compound & space group & case & method & remark & result \\
\hline
H$_{3}$O⁺-mediated Si–N hydrolysis in the SiN_x cluster model Si(NH$_{2}$)$_{2}$F-NHSiH$_{3}$ in aqueous acid & - & plus 4 explicit H2O, etchant conc. 1 M, proceeding associatively & ωB97M-V/C-PCM//B3LYP-D4 & this method missed its lab check; a structure keeps a stray imaginary mode & relative Gibbs energy of the adduct INT2 (25 °C, separated reactants as zero) -19.2 kJ mol⁻¹ \\
substitutional Si at the Mo site 0.6 Å below the surface of Si-terminated Mo$_{3}$Si(110) & - & - & rev-vdW-DF2 & this method missed its lab check on pure metals & substitution energy of Si for Mo relative to bulk Si and bulk Mo 0.88 eV; impurity segregation energy, E(this site) − E(same site type 4.1 Å deep) -0.17 eV \\
gas-phase dissociative ionization e⁻ + TaF4(OiPr) → TaF3(OiPr) + F⁺ + 2 e⁻ & - & - & r²SCAN-D4//ωB97X-D3(BJ) & not checked against measurements & thermochemical onset at 0 K 23.66 eV \\
(110) facet of ZnF$_{2}$ & - & ligand transfer F* + SiCl2(CH3)2 → Cl* + SiFCl(CH3)2, which hands Cl to a top Zn atom (originally bonded to 5 F), periodic surface cell, 1.65 nm² in area & ωB97M-V//r²SCAN+rVV10 & not checked against measurements & binding energy of the reactant on the surface before reaction (negative if bound) -1.06 eV; energy of the separated products relative to the separated reactants -0.75 eV; ΔE$_{rxn}$ (separated reactants → adsorbed products, before desorption) -1.01 eV; desorption energy of the gaseous reaction product 0.26 eV \\
clean ruthenium (0001) surface & - & reaction RuO4 → RuO3* + O* at a full inhibitor layer of hexafluoroacetylacetone (enol) (bound by Hhfac → C5HO2F6* + ½ H2; 2.5 per nm²), 1.57 nm² supercell, gas pressure 10 Pa & transition-state theory on r²SCAN+rVV10 & not checked against measurements; from a constrained structure, not a true saddle; other bonds change too; the rate leaves out the wait in a deeper state, so may be far too fast; the top may be a constrained point on the way into the layer; with estimated vibrations & log10 of the net turnover frequency in s⁻¹ at 150 °C, neglecting competing reactions -3.1; log10 of the net turnover frequency in s⁻¹ at 250 °C, neglecting competing reactions -2.4; log10 of the net turnover frequency in s⁻¹ at 350 °C, neglecting competing reactions -1.9 \\
Σ29 (423)[11-2] symmetric tilt grain boundary in fcc Al & - & - & DFT (r2SCAN) & - & minimum Al-Al distance 2.64 Å \\
amorphous mixed oxide of indium, gallium and zinc in the atomic proportions 1:4:1 & - & O atom (bonded to 2 Ga and 1 Zn at 1.80 to 1.99 Å), quenched sample no. 1, free of defects & LAK on r²SCAN geometries & such values missed their lab check; a learned potential made the glass & ¹⁷O quadrupolar coupling constant C_Q 4.48 MHz \\
electron-impact ion-pair formation from gas-phase Rh(PF$_{3}$)$_{3}$ yielding Rh(PF$_{3}$)$_{2}$⁺ and PF$_{3}$⁻ & - & - & PBE0-D3(BJ)//ωB97X-D3(BJ) & not checked against measurements & thermochemical onset at 0 K 9.13 eV \\
gas-phase dissociation V(O)Me3⁺ (rearranged) → V(O)Me2 + CH3⁺ & - & - & ωB97M-V//ωB97X-D3(BJ) & not checked against measurements; unsure, as CCSD(T) disagrees & ΔE$_{diss}$(0 K) 4.71 eV \\
moly disilicide (MoSi$_{2}$) & I4/mmm & substrate-free layer, 0.68 nm thick, parallel to the (110) plane, slab of 3 atomic layers, ordered F adlayer (5.6 atoms/nm²) on the top surface & DFT (r2SCAN) & - & relaxed interlayer spacing d_1,2 (layers numbered from the top) 2.287 Å; relaxed interlayer spacing d_2,3 (layers numbered from the top) 2.215 Å \\
pseudomorphic Ir overlayer on Ta(100) & - & - & r²SCAN+rVV10 & - & biaxial coherency strain relative to the film's own unstrained face-centered cubic (100) plane (positive in tension) 21.5 %; biaxial misfit strain relative to bcc (100) at equal atomic volume (tensile positive) 8.3 % \\
reaction Co(Me-amd)* → Co(CH3NC(CH2)NCH3)* + H* on Si-terminated CoSi2(111) & - & Me-amd: N,N'-dimethylacetamidinate & harmonic transition-state theory on optB88-vdW//rev-vdW-DF2 & the same calculation in rev-vdW-DF2 missed its lab check on barriers & base-10 logarithm of the forward reaction rate constant in s⁻¹ at 200 °C -5.1; base-10 logarithm of the forward reaction rate constant in s⁻¹ at 300 °C -2.2; base-10 logarithm of the forward reaction rate constant in s⁻¹ at 400 °C -0.1; log10 k$_{b}$ (s⁻¹ per site, unit coverages) at 300 °C 6.3 \\
low-density amorphous InGaZnO$_{4}$ (5.53 g/cm³) & - & Zn atom (bonded to 5 O at 1.92 to 2.23 Å), quenched sample no. 2, free of defects & LAK on r²SCAN geometries & such values missed their lab check; a learned potential made the glass & nuclear quadrupole coupling constant C_Q of ⁶⁷Zn -28.5 MHz \\
N at the Σ = 9 (221)[1$\bar{1}$0] symmetric tilt grain boundary in fcc Ir & - & solute coverage 1.13 atoms/nm² & RPBE & the same calculation in r2SCAN missed its lab check & minimum segregation energy over all sites, relative to the most stable bulk Ir site (negative if bound) -1.08 eV \\
zinc-blende BP & F-43m & Y on B's site & hybrid DFT (HSE06) & a charge may not be stable & most positive stable charge 2 e \\
H-terminated Si(110) (apart from the reaction site) & - & band of the Si-H stretch of SiH3 bonded to Si (2 modes per cell) at the reacting site after the step Si2H6(g) → Si2H5* + H* (at two bonded surface atoms (bare Si and bare Si)), computational cell 1.3 nm² in area & r²SCAN+rVV10 & the product may have lower forms & intensity-weighted harmonic frequency ΣI_iω_i/ΣI_i 2206 cm^-1; fundamental frequency in the Morse oscillator model 2129 cm^-1; vibrational wavenumber in the harmonic approximation with hydrogen exchanged for deuterium 1583 cm^-1 \\
gaseous SeHPh & - & name: hydrido(phenyl)selenium & ωB97X-D3(BJ) & - & center-to-ligand Se-H separation 1.464 Å; center-to-ligand Se-C separation 1.905 Å; angle between the Se–C and Se–H bonds 95 deg \\
N dangling bond (backed by three Ga) near the interface of SiO$_{2}$ on the polar faces of GaN & - & 1.0 Å into the GaN from interface 2, the N face, (000-1), of GaN against SiO2, total charge 0, reaction: among the atoms of N-H + H′2, a step that breaks H-H and forms N-H and Si-H & DFT (r2SCAN) & one path at one site in one model; not checked against measurements & IS energy vs. isolated neutral passivated site + H$_{2}$(g) 1.37 eV; ΔE of the final state (reference: passivated site alone at q = 0 and free H$_{2}$) 1.52 eV \\
a single Ti adatom at a close-packed step of Cu(100) & - & - & transition-state theory on r²SCAN+rVV10 & this method missed its lab check on barriers & hopping rate per path for step descent at 25 °C 0.0014 s⁻¹; hopping rate per path for step descent at 100 °C 1.8 s⁻¹; hopping rate per path for step descent at 250 °C 6500 s⁻¹; hopping rate per path for step descent at 400 °C 610000 s⁻¹ \\
CHCC* → CCC* + H* on Ni/Si-terminated NiSi(111) & - & - & rev-vdW-DF2 & - & carbon-hydrogen distance in the activated complex (bond being broken) 1.97 Å; rigid-slab imaginary frequency at the first-order saddle point, given as a positive number 679 cm^-1; q$_{Bader}$(ads) at the TS -3.08 e; ZPE correction to E$_{a}$,fwd -0.16 eV \\
gas-phase reaction Bi(NEt2)3 → Bi(NHEt)(NEt2)2 + C2H4 & - & - & ωB97M(2)//PBE0-D3(BJ) & not checked against measurements & enthalpy of reaction at 298 K 77.6 kJ mol⁻¹ \\
H_i close to the Si(110)–SiO$_{2}$ boundary & - & bonded to 2 Si (charge +1) or 1 Si (charge -1), 7.5 Å into Si from interface 2 & DFT (r2SCAN) & one site in one model; the same calculation in HSE06 missed its lab check & energy of the +1/-1 charge transition level above the valence-band maximum of silicon 0.56 eV \\
A15 V3As & Pm-3n & r2SCAN structure & DFT (r2SCAN) & - & ρλ at constant λ 24.1 ×10⁻¹⁶ Ω m² \\
β-Ga$_{2}$O$_{3}$ (space group C2/m) doped with 1.6×10²¹ cm⁻³ Nb (4.17% substitution on the Ga sublattice) & - & neutral impurity under periodic boundary conditions, site surrounded by 6 O, site-symmetry group m (C$_{s}$), cell held at the undoped r2SCAN lattice, without spin-orbit coupling & LAK on r²SCAN geometries & not checked against measurements; dopant states pin the Fermi level, so the carrier count is an estimate & valence-band shift ΔE$_{v}$ relative to the undoped crystal, aligned at the host cores -0.046 eV; unfolded weight at the valence band edge E$_{v}$ 98 %; percentage contribution of niobium to the valence band maximum (VBM) 0.1 %; valence band edge spin splitting (minority minus majority) 0.007 eV; CBM shift upon doping, with host-core alignment 0.142 eV; retained spectral weight at the conduction band minimum (CBM) 66 % \\
monoclinic gallium sesquioxide & - & C substituting for O next to N substituting for O, most favourable atomic arrangement for each defect charge & DD-r²SCAN & not checked against measurements & lowest of the three principal elastic dipole components, charge -1, Fermi level pinned to the VBM (positive = lattice dilation) -5.0 eV; intermediate principal component of the defect elastic dipole in charge state -1, Fermi energy at the valence-band maximum, positive for a defect that expands the host 11.0 eV; largest principal elastic dipole component, q = -1, Fermi level referenced to and set at the VBM (positive sign for lattice dilation) 13.9 eV \\
the reaction Hacac* → acac* + H* on Mo(111) & - & Hacac: acetylacetone (enol), acac: acetylacetonate & RPBE//rev-vdW-DF2 & - & transition-state energy relative to the adsorbed reactant 0.51 eV; apparent activation energy relative to the gas-phase reactant -0.25 eV \\
aluminium nitride (AlN) & P6$_{3}$mc & Al-site Ga at a c-type TSD, screw dislocation, b = [0001], line parallel to b, lowest-energy core configuration found, 1 defect per 10.0 Å of dislocation length & HSE06 on r²SCAN geometries & the same calculation in r2SCAN missed its lab check in Si & dislocation binding energy of the defect with charge 0, positive if attractive 0.27 eV \\
AlCl3(ads) on RhAl(110) with Al/Rh termination & - & - & rev-vdW-DF2 & this method missed its lab check on binding energies & G$_{ads}$ (harmonic), 10 Pa, 200 °C -0.69 eV; G$_{ads}$ (harmonic), 10 Pa, 300 °C -0.44 eV; G$_{ads}$ (harmonic), 10 Pa, 400 °C -0.20 eV \\
SiGe (F-43m) with 6.25% of the Ge atoms replaced by Ga (1.5×10²¹ cm⁻³) & - & ordered alloy, neutral dopants in a periodic supercell, undoped r2SCAN lattice parameters & DFT (r2SCAN) & not checked against measurements & average linear lattice strain if the cell were allowed to relax 0.021 %; relative change in lattice parameter per unit dopant concentration 0.15 Å3; calculated change in E$_{g}$ due only to the lattice strain from the dopants 0.001 eV \\
Pca2_1 HfO$_{2}$ (001) slab in vacuum (6 cation layers) & - & polar axis c, with 2 × (OH⁻ added on the positive face and H⁺ added on the negative face) per 26 Å² cell, faces named by its polarization as cut & r²SCAN+rVV10 & not checked against measurements; the film left that phase as it relaxed, and what it became depends on the search; sensitive to the arrangement of H & difference in vacuum energy level, positively poled face minus negatively poled face 0.00 eV \\
NH$_{3}$* → NH$_{2}$* + H* on Al/Sc-terminated Al$_{3}$Sc(111) & - & - & optB88-vdW//rev-vdW-DF2 & the same calculation in rev-vdW-DF2 missed its lab check & transition-state energy relative to the adsorbed reactant 1.25 eV; apparent activation energy relative to the gas-phase reactant 0.20 eV \\
gaseous Ir(iPr-amd)(CO)2 & - & name: dicarbonyl(N,N'-diisopropylacetamidinato)iridium & ωB97X-D3(BJ) & - & zero point energy (ZPE) 7.185 eV \\